formula & space group & system & functional & result \\
\hline
WMo3Se8 & P-6m2 & temperature: 300 K & r2SCAN+rVV10 & median speed (heat carriers along the best direction) 2.4 km/s; median lifetime (heat carriers along the best direction) 36 ps \\
GaAl3N4 & Pm & - & r²SCAN & refractive indices for light polarised (along b) 2.101; refractive indices for light polarised (along c) 2.102; refractive indices for light polarised (along a) 2.141 \\